DFT results

formula  system  method  remark  E_ads of the molecule (negative = bound) [eV]
amorphous SiO2 surface with an OH density of 4.1 nm⁻²  (ethylcyclopentadienyl)(pyrrolyl)ruthenium adsorbed on a full inhibitor layer of acetic acid (bound by AcOH + OH* → C2H3O2* + H2O; 3.4 per nm²), less one molecule per cell,, surface cell area 1.45 nm²  HSE06-D3(BJ)//r²SCAN+rVV10  not checked against measurements; one patch of a glass that a learned potential made; the slab has a lower form  -1.14